Computed values

Crystal & Symmetry & Case & Theory & Remark & Result & experimental value \\
\hline
Mg$_{4}$LiAg$_{2}$ & R-3m & - & rev-vdW-DF2 & - & DOS near E$_{F}$ (about ±0.2 eV) 0.384 states/eV per atom & - \\
V$_{4}$NbC$_{4}$ & I4/m & - & DFT-r2SCAN & - & DOS near E$_{F}$ (about ±0.2 eV) 0.665 states/eV per atom & - \\
Ti$_{2}$ZnGe$_{3}$ & Amm2 & +2% (100) biaxial strain, out-of-plane dimension fixed & DFT-PBEsol & - & DOS near E$_{F}$ (about ±0.2 eV) 0.518 states/eV per atom; elastic strain energy 9.716 meV atom⁻¹; half-trace of the in-plane stress tensor (compression negative) 4.805 GPa & - \\
Sr$_{2}$Fe$_{2}$OS$_{2}$Br$_{2}$ & I4/mmm & - & DFT-PBEsol & - & DOS near E$_{F}$ (about ±0.2 eV) 0.478 states/eV per atom; spin polarisation in the vicinity of the Fermi level -61.40 %; max. atomic spin moment m$_{s}$ 3.260 μ_B & - \\
Ti$_{2}$GaGe$_{3}$ & Amm2 & ε$_{biax}$ = +1.6% in the (001) plane & DFT-r2SCAN & - & DOS near E$_{F}$ (about ±0.2 eV) 0.322 states/eV per atom; elastic strain energy 7.327 meV atom⁻¹; half-trace of the in-plane stress tensor (compression negative) 4.414 GPa & - \\
CaZnGe & F-43m & lattice parameters set to CaZnSn values & MS1 & - & DOS near E$_{F}$ (about ±0.2 eV) 0.105 states/eV per atom & - \\
Zr$_{3}$ON & R-3 & - & BLYP & - & DOS near E$_{F}$ (about ±0.2 eV) 0.509 states/eV per atom & - \\
ZnPtAs & F-43m & - & AM05 & - & DOS near E$_{F}$ (about ±0.2 eV) 0.381 states/eV per atom; Fermi-surface average of v$_{F}$ 7.776 10⁵ m/s; direction-averaged Drude plasma frequency 6.132 eV; direction-averaged ρλ 10.97 10⁻¹⁶ Ω m² & - \\
YNiC$_{2}$ & Amm2 & - & vdW-DF-C09 & - & DOS near E$_{F}$ (about ±0.2 eV) 0.333 states/eV per atom; Fermi-surface average of v$_{F}$ 3.437 10⁵ m/s & - \\
MgLaSn & I4/mmm & - & DFT-HSE06 & doubtful: the average over energy may be far from the value at the Fermi level itself, and can even change the other way & DOS near E$_{F}$ (about ±0.2 eV) 0.421 states/eV per atom & - \\
PtTe & R-3m & uniaxial strain ε = +1.2% along [1-100] & r2SCAN+D3(BJ) & - & DOS near E$_{F}$ (about ±0.2 eV) 0.443 states/eV per atom; Fermi-surface average of v$_{F}$ 8.288 10⁵ m/s; elastic strain energy 0.869 meV atom⁻¹; longitudinal stress in uniaxial tension (+) or compression (−) 1.000 GPa & - \\
Ti$_{2}$GaN & R3m & - & DFT (LDA) & - & DOS near E$_{F}$ (about ±0.2 eV) 0.479 states/eV per atom; Fermi-surface average of v$_{F}$ 3.201 10⁵ m/s & - \\
Hf$_{4}$Zr & I4/m & - & DFT-PBEsol & - & DOS near E$_{F}$ (about ±0.2 eV) 1.433 states/eV per atom; polycrystalline shear modulus in the Voigt-Reuss-Hill approximation 43.39 GPa; isotropic Young's modulus in the Voigt–Reuss–Hill (VRH) scheme 114.4 GPa; C$_{11}$ 152.1 GPa; C$_{12}$ 73.39 GPa; C$_{13}$ 88.44 GPa & - \\
Zr2Se3Te & P3m1 & - & r2SCAN+D3(BJ) & - & DOS near E$_{F}$ (about ±0.2 eV) 0.155 states/eV per atom & - \\
SnSi7 & P3m1 & -2.4% uniaxial strain along [1-100] & WC & - & DOS near E$_{F}$ (about ±0.2 eV) 0.092 states/eV per atom & - \\
mercury oxide & R3m & lattice parameters set to CdO values & SCAN+rVV10 & - & DOS near E$_{F}$ (about ±0.2 eV) 0.089 states/eV per atom & - \\
Fe2Pt3Mn & C2/m & - & DFT-PBEsol & not the ground state & DOS near E$_{F}$ (about ±0.2 eV) 0.802 states/eV per atom; spin polarisation in the vicinity of the Fermi level -3.20 %; polycrystalline shear modulus in the Voigt-Reuss-Hill approximation 98.46 GPa; isotropic Young's modulus in the Voigt–Reuss–Hill (VRH) scheme 254.7 GPa; max. atomic spin moment m$_{s}$ 3.448 μ_B; ν$_{H}$ 0.293 & - \\
Zr2VMoGa2 & P-4m2 & - & DFT-HSE06 & - & DOS near E$_{F}$ (about ±0.2 eV) 0.492 states/eV per atom; polycrystalline shear modulus in the Voigt-Reuss-Hill approximation 60.65 GPa; isotropic Young's modulus in the Voigt–Reuss–Hill (VRH) scheme 161.1 GPa; C$_{11}$ 194.0 GPa; C$_{12}$ 180.5 GPa; C$_{13}$ 88.93 GPa & - \\
Y$_{2}$Ga & I4/mmm & - & DFT-PBEsol & - & DOS near E$_{F}$ (about ±0.2 eV) 0.871 states/eV per atom; Fermi-surface average of v$_{F}$ 2.693 10⁵ m/s; polycrystalline shear modulus in the Voigt-Reuss-Hill approximation 34.32 GPa; isotropic Young's modulus in the Voigt–Reuss–Hill (VRH) scheme 85.89 GPa; C$_{11}$ 98.43 GPa; C$_{12}$ 23.57 GPa & - \\
Ga$_{4}$PSb$_{3}$ & Cm & - & DFT (LDA) & - & DOS near E$_{F}$ (about ±0.2 eV) 0.037 states/eV per atom & - \\
B2 MnPd & Pm-3m & -1.2% biaxial strain in the (001) plane & rev-vdW-DF2 & not the ground state & DOS near E$_{F}$ (about ±0.2 eV) 0.571 states/eV per atom; spin polarisation in the vicinity of the Fermi level -54.34 %; max. atomic spin moment m$_{s}$ 3.911 μ_B & unstrained MnPd (CuAuI type, P4/mmm): ordered moment 4.4 μB (for Mn, 298 K, neutron diffraction) \\
CsCl-type CaPd & Pm-3m & - & BLYP & - & DOS near E$_{F}$ (about ±0.2 eV) 0.384 states/eV per atom & - \\
TiPtHg & P4/nmm & lattice parameters set to TiPtAu values & DFT-r2SCAN & - & DOS near E$_{F}$ (about ±0.2 eV) 0.794 states/eV per atom & - \\
Sn$_{5}$SiC$_{2}$ & R3m & - & SG4 & - & DOS near E$_{F}$ (about ±0.2 eV) 0.244 states/eV per atom & - \\